Computed values

formula  space group  system  functional  remark  result
orthorhombic HfSiC2  Pmc2_1  (010) surface plane, thickness t = 18.6 Å  hybrid DFT (HSE06)  -  electron affinity 2.99 eV
orthorhombic GdSeO3Cl  Pnma  (010) surface plane, thickness t = 7.0 Å  hybrid DFT (HSE06)  doubtful: it includes the strain energy of another functional's geometry  surface energy 0.34 J/m2
monoclinic Sc4GeTe4  C2/m  (110) surface plane, thickness t = 7.6 Å  DFT (r2SCAN)  -  ionization potential 4.80 eV
hexagonal SnNi2  P6_3/mmc  (11-20) surface plane, thickness t = 8.5 Å  HISS  doubtful: it includes the strain energy of another functional's geometry  surface energy 1.57 J/m2
tetragonal Al2CuNiRu2  P4mm  neutral antisite Ni on the Al sublattice (Ni_Al) (8-fold site), 24 atoms per supercell, pure elements as reference  mBEEF  doubtful: it includes the strain energy of another functional's geometry  formation energy 1.97 eV
trigonal CoOsBaO6  P312  -  r²SCAN+rVV10  -  largest spin moment on one atom 0.533 μB
orthorhombic TcUC2  Pnma  (001) surface plane, thickness t = 16.4 Å  MS-PBEl  -  density of states within about 0.2 eV of the Fermi level 1.329 states/eV per atom
TaRuGe  P-6m2  neutral Ta vacancy, 36-atom cell  v2-sregTM  -  density of states within about 0.4 eV of the Fermi level 0.598 states/eV per atom
face-centered cubic Au  -  Ru at a substitutional site (Ru_Au), 1 out of 27  hybrid DFT (HSE06)  -  density of states within about 0.4 eV of the Fermi level 0.332 states/eV per atom
tetragonal HoAsO4  I4_1/amd  (110) surface plane, thickness t = 5.0 Å  DFT (PBEsol)  -  electron affinity 6.07 eV
Ir6SnGe2B6  Fmmm  -  DFT (PBEsol)  -  density of states within about 0.4 eV of the Fermi level 0.356 states/eV per atom; energy of mixing from Ir2GeB2 and Ir2SnB2 in the I4/mmm structure 10.76 meV/atom
monoclinic Hf3Se4Te2  C2/m  neutral native Se interstitial (Se_i), calculated in a cell of 27 atoms  HSE06+D3(BJ)  -  calculated widest gap near the Fermi level 0.724 eV; calculated gap between filled and empty levels 0.724 eV
trigonal SnLaSbO6  P312  (11-20) surface plane, thickness t = 5.3 Å  DFT (PBEsol)  -  ionization potential 7.04 eV
tetragonal La4PSe3  I4/mmm  -  HSE12s  -  volume 28.0 Å³/atom
trigonal Sn3Hf2S10  P-3m1  neutral S-site vacancy (V_S) (site 5 of 5), 45 atoms per supercell, pure elements as reference  rev-vdW-DF2  doubtful: it includes the strain energy of another functional's geometry  formation energy 1.44 eV
cubic ReRb2Cl6  Fm-3m  neutral Re-site vacancy (V_Re), 36 atoms per supercell, pure elements as reference  r²SCAN+D3(BJ)-ATM  not the ground state; doubtful: it includes the strain energy of another functional's geometry  formation energy 7.89 eV
Al2B3P4As  R3m  Sb substituting for P (next to 3 B), 1 in 16  hybrid DFT (HSE06)  -  calculated widest gap near the Fermi level 1.211 eV; calculated gap between filled and empty levels 1.211 eV
monoclinic VNbC  C2/m  (010) surface plane, thickness t = 6.0 Å  DFT (PBEsol)  -  calculated band gap 0.00 eV
PdSe6Cl2  P21/c  neutral Pd vacancy, 36-atom cell  PBE0-1/3  -  calculated widest gap near the Fermi level 2.081 eV; calculated gap between filled and empty levels 0.281 eV
trigonal CrTl2NaCl6  P-3m1  (11-20) surface plane, thickness t = 13.8 Å  DFT (r2SCAN)  -  ionization potential 6.95 eV
triclinic Bi2Se3  P-1  neutral Bi-site vacancy (V_Bi) (site 2 of 2), in the bismuth-rich limit, using a cell of 30 atoms  DFT-LDA  doubtful: it includes the strain energy of another functional's geometry  formation energy 4.09 eV
Rb2NaP  P63/mmc  -  DFT (PBEsol)  -  volume 33.0 Å³/atom
monoclinic Nb2PtTe6  C2/m  Mo substituting for Nb (Mo_Nb), 1 out of 10  r²SCAN+rVV10  -  substitution energy 1.17 eV
tetragonal NiB  I4_1/amd  -  DFT-LDA  -  density of states within about 0.2 eV of the Fermi level 0.580 states/eV per atom